## a-TiO2–Nb2O5–Ta2O5–Bi2O3 (46.2 mol% TiO2, 20 mol% Nb2O5, 18.5 mol% Ta2O5, 15.4 mol% Bi2O3)
r²SCAN+rVV10 results
remark: a learned potential made the glass
Cahill-Pohl minimum thermal conductivity at 300 K: 0.76 W/(m K)
Cahill-Pohl minimum thermal conductivity at high temperature: 0.82 W/(m K)
longitudinal speed of sound: 4.03 km/s
transverse speed of sound: 2.23 km/s

## a-ZnO–B2O3–GeO2–SiO2 (45.5 mol% ZnO, 13.6 mol% B2O3, 20.5 mol% GeO2, 20.5 mol% SiO2)
r²SCAN+rVV10 results
remark: a learned potential made the glass
electronic dielectric constant: 2.90
static dielectric constant: 7.85

## a-Ga2O3–SnO2–ZnO (25 mol% Ga2O3, 45 mol% SnO2, 30 mol% ZnO)
r²SCAN with HSE06's shift results
remark: a learned potential made the glass
refractive index at 633 nm: 1.996

## amorphous 77.6SiO2·22.4Na2O
r²SCAN+rVV10 results
remark: a learned potential made the glass
mean Born charge (Na): 1.06 e
mean Born charge (O): -1.60 e
mean Born charge (Si): 3.04 e